- bixbyite In$_{2}$O$_{3}$, (Zr$_{\mathrm{In}}$ + F$_{\mathrm{i}}$) complex, charge +1, spin 1/2, on the In site with 6 O at a mean 2.19 Å, about C1 symmetry, nucleus: In with 6 O at 2.09 to 2.23 Å, 2.13 Å from the atom with the most spin: PBEsol on HSE06 geometries (remark: a lower, rearranged state exists; the isotropic part lacks core polarization) indium-115 isotropic HFC constant -95.9 MHz, ¹¹⁵In anisotropic HF coupling A$_{aniso}$ (A∥ = A$_{iso}$ + 2A_aniso) -1.88 MHz